Computed values

With DFT-r2SCAN, we obtain for a random mixed crystal of LuV$_{x}$As$_{1-x}$O$_{4}$ (x = 0.75) (I4$_{1}$/amd, #141) an E$_{f}$ of -3.08 eV per atom.